[r2SCAN+U+rVV10] K2Tl2CrCl6 in C2/m: nearest neighbours (Cr–Cl) = 2.42 Å, nearest neighbours (Tl–Cl) = 2.99 Å, nearest neighbours (K–Cl) = 3.06 Å
[r2SCAN] CuHPO3·2H2O in P2_12_12_1, #19: largest spin moment within a sphere = 0.73 μB, mean spin splitting in the top 1 eV of filled states = 0.012 eV, mean spin splitting in the bottom 1 eV of empty states = 0.002 eV, best other order less best altermagnet = 1.9 meV per magnetic atom
[r2SCAN] Ni5RhIn3Sn3 in Pmm2: states at Fermi level with spin-orbit coupling = 0.52 per eV per atom
[r2SCAN+rVV10] La3PSe2 in C2/m, #12: field gradient Vzz (P) = 0.25 ×10²¹ V/m², field gradient's asymmetry (P) = 0.01
[r2SCAN] Ca2Pd5Zn2Sb in P4/mbm: mean Bader basin volume (Ca) = 13.0 Å³, mean Bader basin volume (Pd) = 20.8 Å³, mean Bader basin volume (Zn) = 13.1 Å³, mean Bader basin volume (Sb) = 22.9 Å³
[r2SCAN] FePd9Al2 in P4/mmm: volume = 14.5 Å³ per atom
[r2SCAN] ZnIn2SnF6 in R-3: mean Bader charge (Zn) = 1.50 e, mean Bader charge (In) = 0.99 e, mean Bader charge (Sn) = 1.40 e, mean Bader charge (F) = -0.81 e
[r2SCAN] Y8C3OS3 in R-3m, #166: mean interband ε2 from 800 to 2500 nm = 11
[r2SCAN+rVV10] Np3LaNa4Se8 in R-3m, #166: sizes of spin moments (with spin-orbit coupling, Np) = 3.59 μB, net spin moment (with spin-orbit coupling) = 11.61 μB per formula unit
[r2SCAN] LaCoAl in C2/m: absorption of a small sphere in water (400 to 700 nm) = 13 μm²/μm³, absorption of a small sphere in water (700 to 1350 nm) = 5.5 μm²/μm³
[r2SCAN + SOC] C12H12Br2MnN4O2 in C2/c, #15: orbital moments (spins along [−0.76 −0.03 1], Mn) = 0.005 μB, orbital moments (spins along [−0.05 1 0], Mn) = 0.001 μB
[r2SCAN] Co12CeB6 in R-3m, #166: elastic constant (C11) = 387 GPa, elastic constant (C12) = 151 GPa, elastic constant (C13) = 129 GPa, elastic constant (C33) = 401 GPa, elastic constant (C44) = 133 GPa, elastic constant (C14) = -19.7 GPa
[r2SCAN] Ti2Ce2O5Se2 in I4/mmm, #139: nearest neighbours (Ti–O) = 1.79 Å, nearest neighbours (Ce–O) = 2.49 Å, nearest neighbours (Ce–Se) = 2.97 Å
[r2SCAN+rVV10] PdSeBr3 in C2/c, #15: nearest neighbours (Pd–Se) = 2.33 Å, nearest neighbours (Se–Br) = 2.39 Å, nearest neighbours (Pd–Br) = 2.44 Å
[r2SCAN] Au2Pd3Mg4 in C2/m, #12: formation energy = -0.60 eV per atom
[r2SCAN+rVV10] PtSrSb in P6_3/mmc, #194: permittivity at 633 nm (ε1) = -4.9, permittivity at 633 nm (ε2) = 7.2
[r2SCAN] GaPtMn in P-6m2, #187: interband ε2 (0.5 eV) = 11, interband ε2 (0.75 eV) = 36, interband ε2 (1 eV) = 24, interband ε2 (1.25 eV) = 12, interband ε2 (1.5 eV) = 11, interband ε2 (2 eV) = 15
[r2SCAN+U+rVV10] K2BeMnCl6 in R32: magnetic moment = 0.50 μB per atom
[r2SCAN] HfZrO in P21/c: absorption of a small sphere in water (400 to 700 nm) = 15 μm²/μm³, absorption of a small sphere in water (700 to 1350 nm) = 5.6 μm²/μm³
[r2SCAN+rVV10] SbCl5 in P6_3/mmc, #194, antimony-121 Mössbauer spectra: isomer shift against InSb (Sb) = 4.31 mm/s, quadrupole coupling (Sb) = 2.36 mm/s, field gradient Vzz (Sb) = -5.38 ×10²¹ V/m², field gradient's asymmetry (Sb) = 0.00
[r2SCAN] Zn6Pt5Ni in P2/m, #10: electrons per atom (filled shells, Ni 3d) = 9.1, band centre from the Fermi level (filled shells, Ni 3d) = -1.39 eV, electrons per atom (filled shells, Pt 5d) = 9.3, band centre from the Fermi level (filled shells, Pt 5d) = -3.46 eV, electrons per atom (filled shells, Zn 3d) = 10, band centre from the Fermi level (filled shells, Zn 3d) = -7.42 eV
[r2SCAN+rVV10] Sr2YGaTe5 in Cmc21: formation energy = -1.48 eV per atom
[r2SCAN+rVV10] Np2PaCs3Te6 in C2/m, #12: formation energy = -1.34 eV per atom
[r2SCAN shifted to the HSE06 gap] Cd2RuC6N6 in P-31m, #162: refractive index at long wavelengths = 1.94, electronic permittivity = 3.74, refractive index at 589 nm = 1.99, birefringence at long wavelengths = 0.132, birefringence at 589 nm = 0.149, Abbe number = 24